First-principles data

F6KSb (space group P42/mcm, no. 132)
functional: SevenNet-0 (machine-learned potential)
E_f: -2.55 eV atom⁻¹

AlGaMnSe4 (space group R3m, no. 160), two-dimensional crystal, 1 ML
functional: PBE+D3(BJ)
E_f: -0.48 eV atom⁻¹

ordered In0.2Ga0.8Sb (space group R3m, no. 160)
functional: PBE+D3
remark: doubtful: it includes the strain energy of another functional's geometry
E_f: -0.15 eV atom⁻¹

Al2As2Ga2NP (space group Cm, no. 8)
functional: RPBE
remark: doubtful: it includes the strain energy of another functional's geometry
E_f: -0.43 eV atom⁻¹

rock-salt OZn
functional: PBE
E_f: -1.28 eV atom⁻¹
measured: OZn (wurtzite, P63mc): formation enthalpy = -83.2 kcal/mol

2H-S2Ta, two-dimensional crystal, 1 ML
functional: PBE+D3(BJ)
E_f: -1.08 eV atom⁻¹

Ag2Cr3S6Te (space group P-62m)
functional: PBEsol
E_f: -0.51 eV atom⁻¹

ordered W0.5Mo0.5Si2 (space group C2/m, no. 12)
functional: r2SCAN
remark: doubtful: it includes the strain energy of another functional's geometry
E_f: -0.39 eV atom⁻¹